First-principles data

compound & case & theory & remark & result \\
\hline
H interstitial defect in a low-density amorphous InGaZnO4 network (5.53 g cm⁻³) & sample average & HSE06 + transition-state theory with r²SCAN prefactors & a learned potential made the glass; the activation energy is too high, to judge by measurements & log10 of the defect's diffusivity in cm²/s (at 100 °C, Fermi level at the conduction band minimum, with trapping at charge -1) -19.0; log10 of the defect's diffusivity in cm²/s (at 200 °C, Fermi level at the conduction band minimum, with trapping at charge -1) -15.3; log10 of the defect's diffusivity in cm²/s (at 300 °C, Fermi level at the conduction band minimum, with trapping at charge -1) -13.0; log10 of the defect's diffusivity in cm²/s (at 400 °C, Fermi level at the conduction band minimum, with trapping at charge -1) -11.3 \\
gaseous BMeCl2 & name: dichloro(methyl)borane & CCSD(T)//ωB97X-D3(BJ) & not checked against measurements; the ion is at best metastable & adiabatic electron affinity 0.05 eV; anion vertical detachment energy 1.14 eV \\
a-SiO2 surface at a coverage of 4.1 OH/nm² & band of the Si-O stretch of OH bonded to Si (mixed with the motion of the slab's own bonds; the higher in wavenumber of 2 such; one mode per cell) at the reacting site before the step O-H* + SiPh(OMe)3 → O-SiPh(OMe)2* + MeOH, cell area 1.5 nm² & GGA-PBEsol & such values missed their lab check in r2SCAN+rVV10; one small patch, and a learned potential made the glass & harmonic wavenumber 944 cm-1 \\
hydroxylated bixbyite In2O3(111) surface bearing 3.4 bridging OH/nm², after 3.4 OH/nm² were substituted by Cl & 1.78 nm² surface cell & r²SCAN+rVV10 & - & mean Bader charge (added Cl bonded to 2 In) -0.66 e; mean Cl-In bond length (added Cl bonded to 2 In) 2.647 Å \\
NiSi(100)-Si (MnP prototype), flat clean surface & termination whose next layer down is (Ni) at a depth of 0.87 Å, minimal surface unit cell & r²SCAN + Boltzmann transport & this method missed its lab check on pure metals & diffuseness 1 - p of electron scattering (share of drift momentum lost, 0 if specular) 0.343; added resistivity times thickness per surface of a thick film (averaged over current directions) 8.17 μΩ cm nm; added resistivity times thickness per surface of a thick film (current along [010]) 10.08 μΩ cm nm; added resistivity times thickness per surface of a thick film (current along [001]) 6.27 μΩ cm nm; diffuseness 1 - p of electron scattering (share of drift momentum lost, 0 if specular) (before relaxation) 0.348; added resistivity times thickness per surface of a thick film (if it were fully diffuse) 23.83 μΩ cm nm \\
reaction Ni(tmeda)Cl2* + SiI3* → Ni(tmeda)Cl* + SiClI3* on Si-terminated NiSi2(111) & tmeda: tetramethylethylenediamine & harmonic transition-state theory on optB88-vdW//rev-vdW-DF2 & the same calculation in rev-vdW-DF2 missed its lab check on barriers; the path may rise further; only an estimate, as no saddle converged & log10 of the forward rate constant in s⁻¹ (200 °C, per site at unit coverages) 4.0; log10 of the forward rate constant in s⁻¹ (300 °C, per site at unit coverages) 5.4; log10 of the forward rate constant in s⁻¹ (400 °C, per site at unit coverages) 6.3; log10 of the backward rate constant in s⁻¹ (300 °C, per site at unit coverages) 2.1 \\
oxygen-vacancy–sulfur complex near the interface of an amorphous Al2O3 film on amorphous InGaZnO4 & at a depth of 0.7 Å in amorphous InGaZnO4 from interface 2 & HSE & one site in one model; a lower structure may be missing; a nearby site is lower; a lower state of another sort isn't counted; includes a wider rearrangement of the stack; not checked against measurements & binding energy (positive if bound) relative to a free S atom (charge +2 before and after) 1.79 eV \\
the gas-phase ion-pair formation e⁻ + PO2(OH) → PO(OH)⁺ + O⁻ + e⁻ & - & ωB97M-V//ωB97X-D3(BJ) & not checked against measurements & thermochemical threshold energy at 0 K 14.35 eV \\
reaction SiFClBr(g) + e⁻ → SiClBr⁻(g) + F(g) & - & r²SCAN-D4//ωB97X-D3(BJ) & not checked against measurements & thermochemical threshold energy at 0 K 3.41 eV \\
Cu2O(100) slab with 5.6 bridge-bonded OH per nm² (native Cu oxide model) & reaction Ru(EtCp)2 → C14H17Ru* + H* (by C-H scission; Ru(EtCp)2 = bis(ethylcyclopentadienyl)ruthenium) at a full inhibitor layer of butylphosphonic acid (bound by BuPO3H2 + OH* → PC4H10O3* + H2O; 5.6 per nm²), less one molecule per cell,, surface cell area 1.43 nm², p = 10 Pa & transition-state theory on HSE06-D3(BJ)//r²SCAN+rVV10 & not checked against measurements; a surface atom is drawn up, over an unknown barrier; from a constrained structure, not a true saddle; the final products' energy is unknown; the reference layer relaxed to a lower form; with estimated vibrations & log10 of the net rate per site in s⁻¹, ignoring competing reactions (150 °C) -35.6; log10 of the net rate per site in s⁻¹, ignoring competing reactions (250 °C) -28.9; log10 of the net rate per site in s⁻¹, ignoring competing reactions (350 °C) -24.3 \\
h-BN & Hf_B center, Δμi = 0 for all elements, relative to the elemental phases & r²SCAN+rVV10 with HSE06 band edges & not converged with the cell's size; not checked against measurements & formation energy with Fermi level in mid gap 3.36 eV; most stable charge with Fermi level in mid gap 1 e \\
amorphous Al2O3 with 7.2×10¹⁴ OH/cm² & reaction Mo(MeCp)(CO)2(NO) → Mo(MeCp)(CO)(NO)* + CO (Mo(MeCp)(CO)2(NO) = dicarbonyl(methylcyclopentadienyl)(nitrosyl)molybdenum) at a full inhibitor layer of aniline (bound by aniline + OH* → C6H6N* + H2O; 4.5 per nm²), surface cell area 1.11 nm², p = 10 Pa & transition-state theory on rev-vdW-DF2//r²SCAN+rVV10 & not checked against measurements; a structure isn't fully relaxed; a surface atom is drawn up, over an unknown barrier; from a constrained structure, not a true saddle; one patch of a glass that a learned potential made; the slab has a lower form; with estimated vibrations & log10 of the rate constant of the reaction from the adsorbed state in s⁻¹ (250 °C) -50.5 \\
N on O's site in a stack of monoclinic HfO2(010) between TiN(001) electrodes & interface 1, 2.1 Å from the electrode's outermost plane, site bonded to 3 Hf and 1 Ti, 9.4×10¹³ /cm² & HSE & one site in one model; includes another atom's leaving its site & number of Bader electrons that the electrode gains from the defect -0.37; Bader charge of the N atom -1.61 e \\
gas-phase dissociation Si(OMe)2(OiPr)⁺ → Si(OMe)2⁺ + OiPr & - & ωB97M-V//ωB97X-D3(BJ) & not checked against measurements & dissociation energy at 0 K 5.52 eV \\
a-Si3N4 with 4.3 NH2/nm² and 4.3 NH/nm² & tris(cyclopentadienyl)lanthanum adsorbed, 1.16 nm² supercell & transition-state theory on HSE06-D3(BJ)//r²SCAN+rVV10 & not checked against measurements; one patch of a glass that a learned potential made; the slab has a lower form & Arrhenius activation energy of molecular desorption (250 °C) 1.62 eV; log10 of the rate constant of molecular desorption in s⁻¹ (150 °C) -0.5; log10 of the rate constant of molecular desorption in s⁻¹ (250 °C) 3.2; log10 of the rate constant of molecular desorption in s⁻¹ (350 °C) 5.7; log10 of the rate constant of molecular desorption in s⁻¹ (450 °C) 7.5 \\
indium gallium oxide (amorphous, 3 In per 1 Ga) & In atom (bonded to 4 O; to 5 O without the defect; 3.24 Å from the defect) at interstitial H (charge +1; as a hydroxyl; nearest metals In at 2.4 Å, Ga at 2.7 Å, In at 2.7 Å, In at 2.8 Å and In at 2.9 Å) & LAK on r²SCAN geometries & such values missed their lab check, which had only other elements; a learned potential made the glass; the sign means little, as η is near 1 & quadrupole coupling C_Q of ¹¹⁵In -248 MHz \\
diamond cubic Si & Au_i center, M_tot = 1 μ_B at q = 0, M_tot = 0 μ_B at q = -1, metastable state at q = 0 & DD-r²SCAN & one charge is never the lowest (negative U); one vibration describes it poorly; from an extrapolated curve; such values missed their lab check & Huang Rhys factor (charge -1, from the geometry of charge 0) 62 \\
the reaction Al(N(CH3)2)2(acac)* → Al(N(CH3)2)2* + acac* on Al-terminated θ-CuAl2(001) & acac: acetylacetonate & RPBE//rev-vdW-DF2 & the surface itself rearranges; DFT didn't follow the whole path & activation barrier from the adsorbed reactant 1.23 eV; energy of the transition state relative to the gas-phase reactant 0.60 eV \\
a stack of monoclinic HfO2(001) on amorphous SiO2 & interface 2 & HISS & one small model of the interface; the same calculation in HSE06 missed its lab check & valence band offset (VBM of monoclinic HfO2 less that of amorphous SiO2) 0.67 eV; conduction band offset (CBM of amorphous SiO2 less that of monoclinic HfO2) 1.36 eV \\
clean Ru(0001) & reaction [C4H10O3P]* + MoCl5 → Cl* + [C4H10O3P]MoCl4* at a full inhibitor layer of butylphosphonic acid (bound by BuPO3H2 → PC4H10O3* + ½ H2; 5.7 per nm²), less one molecule per cell,, 1.57 nm² supercell & rev-vdW-DF2//r²SCAN+rVV10 & not checked against measurements; includes a rearrangement of the surface; the reference layer relaxed to a lower form; the top may be a constrained point on the way into the layer & transition-state energy (relative to the separated reactants) -0.36 eV \\
Ca and Hf co-doped wurtzite GaN (12.5% and 12.5% of cation sites, respectively) & fully relaxed, single Ga36Ca6Hf6N48 SQS & LDA & not checked against measurements & static permittivity perpendicular to c (at fixed strain) 10.98; static permittivity along c (at fixed strain) 12.97 \\
clean Co(0001) & ordered monolayer of the alcohol C8H18O (R-OH → RO* + ½ H2, R = octyl), Γ = 4.76 molecules nm⁻², 1/cell & r²SCAN+rVV10 on rev-vdW-DF2 geometries & this kind of calculation missed its lab check; such changes were mostly too negative & change in work function on coating -2.12 eV \\
gas-phase dissociative ionization e⁻ + Al(EtCp)Me2 → AlMe2⁺ + EtCp + 2 e⁻ & - & PBE0-D3(BJ)//ωB97X-D3(BJ) & not checked against measurements & thermochemical threshold energy at 0 K 9.46 eV \\
Cp/Cu(111) & surface cell area 0.9 nm² & rev-vdW-DF2 & - & work function (4.4 per nm²) 4.50 eV; mean Bader charge per adsorbate (4.4 per nm²) -0.35 e \\
molecular O2 at an interstitial site in a-In-Ga-O (In:Ga atomic ratio 1:2) & vs. gas-phase O2, Fermi level set to the CB edge, site by a void, relaxed structure for q = 0: triplet O2, zero metal coordination on each O & HSE & a learned potential made the glass; not checked against measurements, and a related check on crystals missed; without dispersion; one site in one model & formation energy (charge 0) 1.46 eV; formation energy (charge -1) 0.32 eV \\
wurtzite-type GaN with scandium substituted on 33.3% of the cation sites & no applied stress, one SQS realization with cell contents Ga32Sc16N48, uniformly poled (one domain) & GGA-PBEsol & the same calculation in r2SCAN+rVV10 missed its lab check & piezoelectric constant d33 13.4 pm/V; piezoelectric constant d31 -5.3 pm/V; piezoelectric constant d15 -3.5 pm/V; piezoelectric constant d33,f of a clamped film (along c) 7.69 pm/V \\
B2H6 on the unpassivated, Ti-terminated (111) surface of TiN & coverage 1.08 per nm², reacted: split into 2 × BH2 (on Ti) and 2 × H (on Ti), 4 B-H bonds opened & r²SCAN+rVV10 & may include a change of the slab's magnetic state; the slab's magnetism is unchecked; the slab's magnetism is probably much exaggerated & nonlocal dispersion term of the adsorption energy -0.33 eV \\
indium gallium oxide (amorphous, 2 In per 1 Ga) & Ga atom (neighbours O at 1.82, 1.82, 1.83 and 1.95 Å; nearest metal In at 3.08 Å), sample 2, generated by quenching, no defect introduced & r²SCAN ΔSCF & not checked against measurements; a learned potential made the glass & core-level Ga 2p binding-energy shift (relative to its element's mean in the defect-free film) -0.03 eV \\
dissociative ionization of gas-phase AsOCl by electron impact to give AsCl⁺ + O + 2e⁻ & - & CCSD(T)//ωB97X-D3(BJ) & not checked against measurements & thermochemical threshold energy at 0 K 14.19 eV \\
dimerized Si0.5Ge0.5(100)-(2×1) with all dimer atoms singly capped by fluorine & etch step (*Si)2SiF2 + HF(g) → (*Si)SiF3 + *SiH (HF breaking the Si-Si back bond; once the site has reacted with 1 F2), 1.22 nm² surface cell, reaction at Si breaking its 2.34 Å bond, initial-state bond distances 1.59 Å (F), 1.59 Å (F), 2.33 Å (Si) and 2.34 Å (Si) & HSE06-D3(BJ)//r²SCAN+rVV10 & r2SCAN+rVV10 missed its lab check on barriers; one random arrangement of the alloy & activation barrier (from the adsorbed state) 1.62 eV; transition-state energy (relative to the separated reactants) 1.22 eV; reverse barrier 2.27 eV \\
amorphous In-Ga-Zn oxide (In:Ga:Zn = 10:1:1) & O atom (of a hydroxyl; neighbours In at 2.12 Å (which has 6 O), In at 2.20 Å (5 O); H at 0.968 Å; 0.97 Å from the defect) at an O vacancy holding two H (charge +2; as one H on metal and a hydroxyl; the missing O was bonded to 3 In; nearest metals In at 1.8 Å, In at 2.3 Å, In at 2.3 Å, In at 3.2 Å and In at 3.6 Å) & HSE06 ΔSCF on r²SCAN geometries & a learned potential made the glass; without the cell's charged background, about 0.2 eV higher per unit of positive charge & core-level O 1s binding-energy shift (relative to its element's mean in the defect-free film) 1.72 eV \\
gaseous Ir(C5Me5)(cod) & name: (1,5-cyclooctadiene)(pentamethylcyclopentadienyl)iridium & B2GP-PLYP-D3(BJ)//ωB97X-D3(BJ) & not checked against measurements & vertical ionization energy 6.60 eV; adiabatic ionization energy 6.23 eV \\